Calculations on In-doped anatase TiO2 with 2 In substituting for Ti and 1 oxygen vacancy per 16 formula units (lowest arrangement found, stress-free, space group Pm, the ideal anatase cell's axes a ≤ b, single domain at 0 K and fixed strain) with PBEsol (remark: the same calculation in r2SCAN+rVV10 missed its lab check) yield a mean static dielectric constant ε0 of 49.1, an a-axis static dielectric constant of 75.7, a static dielectric tensor component εbb of 46.9 and a static permittivity εc of 24.6.

Calculations on rutile TiO2 with 4 Ti replaced by Al and 2 oxygen vacancies in a supercell of 12 formula units (lowest arrangement found, stress-free, space group Pmma, the ideal rutile cell's axes a ≤ b, single domain at 0 K and fixed strain) with PBEsol (remark: the same calculation in r2SCAN+rVV10 missed its lab check; undoped rutile TiO2 comes out much too soft) yield a mean static dielectric constant ε0 of 28.8, an a-axis static dielectric constant of 20.7, a static dielectric tensor component εbb of 20.7 and a static permittivity εc of 45.0.

With r²SCAN, we obtain for monoclinic ZrO2 (P21/c) with uncompensated O vacancies on 1.56% of O sites (clamped to the polar phase's (001) plane at -2% biaxial strain, in its own lowest orientation, Zr32O63 cell) (remark: not checked against measurements) an average clamped static dielectric constant of 19.2, an out-of-plane static permittivity at fixed strain, long axis along the film normal and twofold axis in plane of 16.1, a mean high-frequency relative permittivity of 5.07, a smallest principal value of εr^S (static) of 15.9, an intermediate principal low-frequency dielectric constant at constant strain, ionic plus electronic of 20.3 and a largest eigenvalue of the static dielectric tensor at fixed strain of 21.3.

Calculations on Ba-doped m-HfO2 (P21/c), 3.12 cat% Ba, with 1.56% compensating O vacancies (clamped to the polar phase's (001) plane at -1% biaxial strain, in its own lowest orientation, one quasi-random Hf31BaO63 cell) with PBEsol (remark: not checked against measurements) yield an average clamped static dielectric constant of 18.1, an out-of-plane static permittivity at fixed strain, long axis along the film normal and twofold axis in plane of 15.6, a mean high-frequency relative permittivity of 4.98, a smallest principal value of εr^S (static) of 15.1, an intermediate principal low-frequency dielectric constant at constant strain, ionic plus electronic of 19.4 and a largest eigenvalue of the static dielectric tensor at fixed strain of 19.7.

Calculations on a SrTiO3/CaTiO3 superlattice (perovskite structure, (111) orientation) (1 and 1 cation planes in turn, stress-free, space group Pmn21, pseudocubic axes a ≤ b ≤ c, single domain at 0 K and fixed strain) with LDA (remark: the same calculation in r2SCAN+rVV10 missed its lab check; functionals disagree over twofold along one direction; the cell is polar, so this may be a frozen ferroelectric's response; omits the quantum motion that keeps real SrTiO3 non-polar) yield a mean static dielectric constant ε0 of 195, a zero-frequency relative permittivity along the layer normal of 166, an a-axis static dielectric constant of 240, a static dielectric tensor component εbb of 172 and a static permittivity εc of 172.

Calculations on the P21/c monoclinic phase of ZrO2 with Si dopants occupying 6.25% of cation sites (clamped to the polar phase's (111) plane at +2% biaxial strain, in its own lowest orientation, one quasi-random Zr30Si2O64 cell) with r²SCAN+rVV10 (remark: not checked against measurements) yield an average clamped static dielectric constant of 20.6, a strain-clamped static relative permittivity normal to the film, long axis at about 55° and twofold axis at about 55° to the normal, which lies in the obtuse angle of 21.0, a mean high-frequency relative permittivity of 4.92, a smallest principal value of εr^S (static) of 17.3, an intermediate principal low-frequency dielectric constant at constant strain, ionic plus electronic of 21.8 and a largest eigenvalue of the static dielectric tensor at fixed strain of 22.8.

With r²SCAN+rVV10 with PBEsol's Born charges and ε∞, we obtain for a rutile-type TiO2–SiO2 superlattice with (110) interfaces (1 and 1 cation planes in turn, stress-free, space group Pmm2, the ideal rutile cell's axes a ≤ b, single domain at 0 K and fixed strain) (remark: this method missed its lab check; the cell is polar, so this may be a frozen ferroelectric's response; undoped rutile TiO2 comes out much too soft) a mean static dielectric constant ε0 of 40.4, a zero-frequency relative permittivity along the layer normal of 24.9, an a-axis static dielectric constant of 35.3, a static dielectric tensor component εbb of 35.3 and a static permittivity εc of 50.6.

Calculations on germanium and titanium co-doped ZrO2, monoclinic P21/c polymorph, 3.12% and 3.12% of cation sites respectively (stress-free, one quasi-random Zr30GeTiO64 cell) with r²SCAN yield an average clamped static dielectric constant of 21.0, a smallest principal value of εr^S (static) of 17.3, an intermediate principal low-frequency dielectric constant at constant strain, ionic plus electronic of 21.4 and a largest eigenvalue of the static dielectric tensor at fixed strain of 24.4.

With LDA, we obtain for scandium and tantalum co-doped HfO2, monoclinic P21/c polymorph, 6.25% and 6.25% of cation sites respectively (stress-free, one quasi-random Hf28Sc2Ta2O64 cell) an average clamped static dielectric constant of 17.9, a smallest principal value of εr^S (static) of 14.5, an intermediate principal low-frequency dielectric constant at constant strain, ionic plus electronic of 18.7 and a largest eigenvalue of the static dielectric tensor at fixed strain of 20.6.

With r²SCAN+rVV10 with PBEsol's Born charges and ε∞, we obtain for perovskite SrTiO3 with 1 In for Ti and 1 interstitial H in 4 formula units (lowest arrangement found, stress-free, space group P1, pseudocubic axes a ≤ b ≤ c, single domain at 0 K and fixed strain) (remark: this method missed its lab check; functionals disagree over twofold along one direction; the cell is polar, so this may be a frozen ferroelectric's response; omits the quantum motion that keeps real SrTiO3 non-polar) a mean static dielectric constant ε0 of 111, an a-axis static dielectric constant of 56.7, a static dielectric tensor component εbb of 254 and a static permittivity εc of 23.0.

Calculations on lanthanum and tantalum co-doped HfO2, monoclinic P21/c polymorph, 3.12% and 3.12% of cation sites respectively (stress-free, one quasi-random Hf30LaTaO64 cell) with PBEsol yield an average clamped static dielectric constant of 18.9, a smallest principal value of εr^S (static) of 15.4, an intermediate principal low-frequency dielectric constant at constant strain, ionic plus electronic of 19.6 and a largest eigenvalue of the static dielectric tensor at fixed strain of 21.8.

With r²SCAN+rVV10, we obtain for vacancy-compensated ZrO2:Al (space group P42/nmc, 6.25 at.% Al on a cation basis, 1.56% of O sites empty, dopants successively filling neighboring cation planes ⊥ b of the polar phase) (stress-free, Zr30Al2O63 cell) (remark: this method missed its lab check) an average clamped static dielectric constant of 34.4, a smallest principal value of εr^S (static) of 24.8, an intermediate principal low-frequency dielectric constant at constant strain, ionic plus electronic of 37.8 and a largest eigenvalue of the static dielectric tensor at fixed strain of 40.5.

With HSE06, we obtain for tetragonal (P42/nmc) HfO2 co-doped with 12.5 at.% Y and 12.5 at.% Ta (cation basis) (stress-free, one quasi-random Hf24Y4Ta4O64 cell) (remark: the same calculation in r2SCAN+rVV10 missed its lab check; the tetragonal cell is distorted, and is tetragonal only on average; functionals disagree widely) an average clamped static dielectric constant of 47.4, a smallest principal value of εr^S (static) of 23.9, an intermediate principal low-frequency dielectric constant at constant strain, ionic plus electronic of 43.4 and a largest eigenvalue of the static dielectric tensor at fixed strain of 75.0.

Calculations on monoclinic (P21/c) ZrO2 with Gd on 6.25% of the cation sites and compensating vacancies on 1.56% of the O sites (clamped to the polar phase's (111) plane at +3% biaxial strain, in its own lowest orientation, one quasi-random Zr30Gd2O63 cell) with PBEsol (remark: not checked against measurements) yield an average clamped static dielectric constant of 22.0, a strain-clamped static relative permittivity normal to the film, long axis at about 55° and twofold axis at about 55° to the normal, which lies in the obtuse angle of 21.9, a mean high-frequency relative permittivity of 5.35, a smallest principal value of εr^S (static) of 18.2, an intermediate principal low-frequency dielectric constant at constant strain, ionic plus electronic of 23.2 and a largest eigenvalue of the static dielectric tensor at fixed strain of 24.6.

Calculations on the perovskite modification of SrTiO3 ((110) film clamped to the lattice of LaNiO3, space group Imm2, pseudocubic axes a ≤ b, single domain at 0 K and fixed strain) with r²SCAN+rVV10 with PBEsol's Born charges and ε∞ (remark: this method missed its lab check; a very soft mode makes the permittivity uncertain normal to the film; functionals disagree over twofold along one direction; functionals disagree on whether it's polar; the cell is polar, so this may be a frozen ferroelectric's response; omits the quantum motion that keeps real SrTiO3 non-polar) yield a mean static dielectric constant ε0 of 640, an out-of-plane static dielectric constant of 1400, an a-axis static dielectric constant of 900, a static dielectric tensor component εbb of 920 and a static permittivity εc of 97.6.

Calculations on tetragonal (P42/nmc) HfO2 with La on 3.12% of the cation sites and F on 1.56% of the anion sites (stress-free, one quasi-random Hf31LaO63F cell) with PBEsol (remark: the same calculation in r2SCAN+rVV10 missed its lab check; the tetragonal cell is distorted, and is tetragonal only on average) yield an average clamped static dielectric constant of 49.0, a smallest principal value of εr^S (static) of 19.9, an intermediate principal low-frequency dielectric constant at constant strain, ionic plus electronic of 51.4 and a largest eigenvalue of the static dielectric tensor at fixed strain of 75.5.

With HSE06, we obtain for tetragonal (P42/nmc) ZrO2 with La on 12.5% of the cation sites and compensating vacancies on 3.12% of the O sites, with the dopants clustered on neighbouring sites (stress-free, Zr28La4O62 cell) (remark: the same calculation in r2SCAN+rVV10 missed its lab check; the tetragonal cell is distorted, and is tetragonal only on average) an average clamped static dielectric constant of 33.4, a smallest principal value of εr^S (static) of 24.8, an intermediate principal low-frequency dielectric constant at constant strain, ionic plus electronic of 33.6 and a largest eigenvalue of the static dielectric tensor at fixed strain of 41.9.

Calculations on Y-doped m-ZrO2 (P21/c), 6.25 cat% Y, with 1.56% compensating O vacancies (clamped to the polar phase's (111) plane at +1% biaxial strain, in its own lowest orientation, one quasi-random Zr30Y2O63 cell) with r²SCAN+rVV10 (remark: not checked against measurements) yield an average clamped static dielectric constant of 20.8, a strain-clamped static relative permittivity normal to the film, long axis at about 55° and twofold axis at about 55° to the normal, which lies in the obtuse angle of 21.8, a mean high-frequency relative permittivity of 4.96, a smallest principal value of εr^S (static) of 18.8, an intermediate principal low-frequency dielectric constant at constant strain, ionic plus electronic of 21.3 and a largest eigenvalue of the static dielectric tensor at fixed strain of 22.4.

With HSE06, we obtain for monoclinic HfO2 (P21/c) with compensating vacancies on 3.12% of the O sites and 6.25 cat.% Sr successively filling adjacent cation planes perpendicular to the b axis of the polar phase (stress-free, Hf30Sr2O62 cell) an average clamped static dielectric constant of 16.7, a smallest principal value of εr^S (static) of 14.2, an intermediate principal low-frequency dielectric constant at constant strain, ionic plus electronic of 17.2 and a largest eigenvalue of the static dielectric tensor at fixed strain of 18.7.

Calculations on polar orthorhombic (Pca21) Hf0.5Zr0.5O2 with Ba on 3.12% of the cation sites and compensating vacancies on 1.56% of the O sites ((111) film at -3% biaxial strain, one quasi-random Zr16Hf15BaO63 cell) with r²SCAN+rVV10 (remark: not checked against measurements) yield an average clamped static dielectric constant of 22.3, an ε⊥ (static, normal to the film plane, fixed strain) of 24.0, a mean high-frequency relative permittivity of 4.91, a clamped static relative permittivity along a (long axis) of 19.1, an ε22(0), electronic plus ionic, at fixed strain of 22.1 and an ε33^S (static, polar axis c) of 25.7.

Calculations on La-doped m-ZrO2 (P21/c), 6.25 cat% La, with 1.56% compensating O vacancies (clamped to the polar phase's (111) plane at -3% biaxial strain, in its own lowest orientation, one quasi-random Zr30La2O63 cell) with LDA (remark: not checked against measurements) yield an average clamped static dielectric constant of 20.7, a clamped out-of-plane static permittivity, long axis ≈55° and twofold axis ≈55° from the film normal, normal within its acute angle of 22.3, a mean high-frequency relative permittivity of 5.36, a smallest principal value of εr^S (static) of 16.7, an intermediate principal low-frequency dielectric constant at constant strain, ionic plus electronic of 21.3 and a largest eigenvalue of the static dielectric tensor at fixed strain of 24.1.

With r²SCAN+rVV10 with PBEsol's Born charges and ε∞, we obtain for TiO2 in the rutile structure with Al on 2 of the Ti sites and 1 O site left vacant in 16 formula units (lowest arrangement found, (101) film clamped to the lattice of SnO2, space group P1, the ideal rutile cell's axes, single domain at 0 K and fixed strain) (remark: this method missed its lab check; the rutile cell can't hold a distortion that may lower it; for one orientation of the dopants; undoped rutile TiO2 comes out much too soft) a mean static dielectric constant ε0 of 155, an out-of-plane static dielectric constant of 82.7, an a-axis static dielectric constant of 177, a static dielectric tensor component εbb of 179 and a static permittivity εc of 110.

With LDA, we obtain for MgO:Be (rock salt, 1 Be_Mg in 16 f.u.) ((111) film at -2% biaxial strain, space group Cm, pseudocubic axes a ≤ b ≤ c, single domain at 0 K and fixed strain) (remark: the same calculation in r2SCAN+rVV10 missed its lab check; r2SCAN+rVV10 misses the rise in permittivity seen in real (Be,Mg)O films) a mean static dielectric constant ε0 of 9.54, an out-of-plane static dielectric constant of 10.3, an a-axis static dielectric constant of 9.48, a static dielectric tensor component εbb of 9.48 and a static permittivity εc of 9.65.

With PBEsol, we obtain for an anatase TiO2 supercell of 8 formula units with 1 Ba and 2 Ta substituting for Ti (lowest arrangement found, stress-free, space group P2, the ideal anatase cell's axes a ≤ b, single domain at 0 K and fixed strain) (remark: the same calculation in r2SCAN+rVV10 missed its lab check) a mean static dielectric constant ε0 of 33.5, an a-axis static dielectric constant of 38.2, a static dielectric tensor component εbb of 38.2 and a static permittivity εc of 24.1.